First-principles data

## LaMgGa in P-62m, mobile holes (h⁺)
HSE06+SOC results
thermopower at 900 K for a doping level of 1e+18 cm⁻³: -2 uV/K
thermopower at 900 K for a doping level of 1e+19 cm⁻³: -1 uV/K
thermopower at 900 K for a doping level of 1e+20 cm⁻³: 11 uV/K
thermopower at 900 K for a doping level of 1e+21 cm⁻³: 70 uV/K